Simulation summary

compound, symmetry, system, functional, "calculated smallest direct gap from G₀W₀, neglecting the electron–hole interaction [eV]"
LiAlO2, I-42d, gap: G0W0, G0W0 from r2SCAN, 8.76